Computed values

Q: What does CCSD(T) with measured sublimation enthalpies and rev-vdW-DF2's formation energy of the solid give for MoSi2(s) growth from the gas-phase reactants MoI4 + 3 SiH3N(CH3)2 with SiI4, 3 HN(CH3)2 and 3 H2 as gaseous by-products?
A: The ΔrH(298 K) is -3.43 eV.

Q: What does ωB97M(2) with measured sublimation enthalpies give for the reaction RuOF4(g) + 2 CH3CH2OH(g) → Ru(s) + 2 CH3CHO(g) + 1/2 O2(g) + 4 HF(g) (remark: the same calculation in ωB97M-V missed its lab check)?
A: The ΔrH(298 K) is -1.76 eV.

Task: estimate the ωB97M(2) with measured sublimation enthalpies result for the reaction Rh(cod)Cp(g) + 69/2 H2O2(g) → Rh(s) + 13 CO2(g) + 43 H2O(g) (cod: 1,5-cyclooctadiene) (remark: the same calculation in ωB97M-V missed its lab check).
Answer: ΔrH(298 K) -114.35 eV

Q: What does ωB97M-V with measured sublimation enthalpies give for the reaction Zn(C2H5)2(g) + MoO2Cl2(g) → Mo(s) + ZnCl2(g) + C2H6(g) + 2 CO(g) + 2 H2(g) (remark: this method missed its lab check)?
A: The ΔrH(298 K) is -0.57 eV.

Task: estimate the ωB97M-V with measured sublimation enthalpies result for the reaction Ir(MeCp)(chd)(g) + 9/2 H2(g) → Ir(s) + 6 C2H4(g) (chd: 1,3-cyclohexadiene) (remark: this method missed its lab check).
Answer: ΔrH(298 K) 0.88 eV

Q: What does CCSD(T) with measured sublimation enthalpies and rev-vdW-DF2's formation energy of the solid give for the reaction Ir(CH2CHCH2)(CO)3(g) + 2 Al(CH3)2Cl(g) → IrAl(s) + Al(CH3)Cl2(g) + CH3CHCH2(g) + 3/2 C2H2(g) + 3 CO(g) + 5/2 H2(g)?
A: The ΔrH(298 K) is 3.26 eV.

Task: estimate the ωB97M(2) with measured sublimation enthalpies and rev-vdW-DF2's formation energy of the solid result for the reaction Ti(N(CH3)2)3Cp(g) + 1/2 [AlCl3]2(g) + 7/2 H2(g) → TiAl(s) + CpH(g) + 3 HN(CH3)2(g) + 3 HCl(g) (remark: the same calculation in ωB97M-V missed its lab check).
Answer: ΔrH(298 K) 5.14 eV

Q: What does ωB97M(2) with measured sublimation enthalpies and rev-vdW-DF2's formation energy of the solid give for the reaction Ni(tmeda)Cl2(g) + 8 SiH2Cl2(g) → NiSi2(s) + tmeda(g) + 6 SiHCl3(g) + 5 H2(g) (tmeda: tetramethylethylenediamine) (remark: the same calculation in ωB97M-V missed its lab check)?
A: The ΔrH(298 K) is -1.78 eV.